| formula | space group | case | experimental value | theory | remark | result |
|---|---|---|---|---|---|---|
| Ca$_{2}$AuPd | P4/mmm | - | - | hybrid DFT (HSE06) | - | density of states within about 0.2 eV of the Fermi energy 0.267 states/eV per atom; average v$_{F}$ 10.33 10⁵ m/s |
| LaPt$_{5}$Al$_{2}$ | I4/mmm | - | - | PET-OMat-S (machine-learned potential) | - | average volume per atom 17 Å^3/atom |
| Sc$_{2}$InAlN$_{4}$ | C2/m | uniaxially strained by -2.4% along [100], zero transverse strain | - | PET-MAD-S 1.6 (machine-learned potential) | - | lowest zone-centre optic mode frequency (negative when imaginary) 180.7 cm^-1 |
| PtAu$_{5}$ | Cmmm | (100) in-plane biaxial strain of -1.2% | - | DFT (r2SCAN) | - | lowest zone-centre optic mode frequency (negative when imaginary) 67.85 cm^-1 |
| Na | Im-3m | -0.75% biaxial strain in the (111) plane | unstrained Na (Im-3m): plasma energy 5.91 eV (from optical plasma edge, core polarisation neglected); unstrained Na (bcc, Im-3m): plasma energy 5.71 eV (optical) | DFT-PBEsol | - | density of states within about 0.2 eV of the Fermi energy 0.456 states/eV per atom; average v$_{F}$ 10.72 10⁵ m/s; isotropically averaged Drude plasma energy 6.058 eV; ħω_p,ab 6.058 eV; bare c-axis plasma frequency ω$_{p}$,c 6.059 eV; orientationally averaged ρλ figure of merit 13.86 10⁻¹⁶ Ω m² |
| In$_{3}$Al$_{2}$P$_{2}$Sb$_{3}$ | R3m | - | - | PET-MAD-S 1.6 (machine-learned potential) | - | average volume per atom 29 Å^3/atom |
| Mn$_{4}$Fe$_{2}$Si$_{3}$Ge$_{3}$ | Imm2 | - | - | SevenNet-0 (machine-learned potential) | - | average volume per atom 14 Å^3/atom |
| PdTe5 | P2/m | - | - | hybrid DFT (HSE06) | - | computed band gap 0.0 eV |
| SrThCl$_{6}$ | R$\bar{3}$ | - | - | r2SCAN+D4 | - | computed band gap 5.2 eV |
| SrCa$_{3}$Au$_{4}$As$_{4}$ | C2/m | - | - | DFT-PBEsol | - | elastic Debye temperature θ$_{D}$ 239.1 K |
| BaSrGa$_{4}$O$_{8}$ | F$\bar{4}$3m | - | - | DFT (r2SCAN) | - | ε$_{∞}$ (isotropic average) 3.984; polarization-averaged long-wavelength refractive index 1.996; birefringence (n$_{e}$ − n$_{o}$) 0.000 |
| SrCa$_{3}$S$_{4}$ | P4/mmm | - | - | DFT-PBEsol | - | formation energy per atom -2.2 eV per atom |
| In | I4/mmm | - | - | rev-vdW-DF2 | - | resistivity–mean free path product in the basal plane 7.585 10⁻¹⁶ Ω m²; c-axis resistivity–mean free path product 7.664 10⁻¹⁶ Ω m² |
| Sr6As3I2Cl | C2/m | - | - | hybrid DFT (HSE06) | doubtful: it includes the strain energy of another functional's geometry | energy of mixing ΔE$_{mix}$ (reference states: Sr$_{2}$AsCl and Sr$_{2}$AsI, both in space group R$\bar{3}$m) 12.52 meV/atom |
| SnSe | Cmc2$_{1}$ | - | SnSe (orthorhombic, Pnma): smallest direct gap 1.2 eV (300 K) | DFT (LDA) | - | computed minimum direct band gap 0.738 eV |
| MgSiO$_{3}$ | Ibam | - | - | MACE-MPA-0 (machine-learned potential) | - | lowest zone-centre optic mode frequency (negative when imaginary) 28.30 cm^-1 |
| SrCuGe3 | I4mm | - | - | hybrid DFT (HSE06) | - | average volume per atom 20 Å^3/atom |
| AgMn$_{2}$TlTe$_{4}$ | I$\bar{4}$2m | - | - | hybrid DFT (HSE06) | - | formation energy per atom -0.5 eV per atom |
| TaTi2SiC4 | P3m1 | at 4.5 GPa | - | DFT (r2SCAN) | without LO-TO splitting | ω$_{max}$(Γ) 766 cm^-1 |
| Ga$_{3}$PAsSb | C222 | - | - | WC | - | computed band gap 0.2 eV |
| CdPbSe$_{2}$ | Pmc2$_{1}$ | - | - | hybrid DFT (HSE06) | - | formation energy per atom -0.6 eV per atom |
| WNb2CN2 | #6 | - | - | DFT-PBEsol | - | computed band gap 0.0 eV |
| Ti3Nb3Si4 | Amm2 | - | - | DFT-PBEsol | - | density of states within about 0.2 eV of the Fermi energy 0.398 states/eV per atom; Voigt–Reuss–Hill shear modulus 114.7 GPa; E$_{Hill}$ 283.6 GPa; Voigt-Reuss-Hill Poisson ratio ν$_{VRH}$ 0.236; longitudinal sound speed in the polycrystalline material 7.538 km s⁻¹; speed of sound (shear waves, polycrystal) 4.430 km s⁻¹ |
| Ba$_{2}$CoAgC | P4/mmm | under 3 GPa | - | DFT (r2SCAN) | - | average volume per atom 24 Å^3/atom |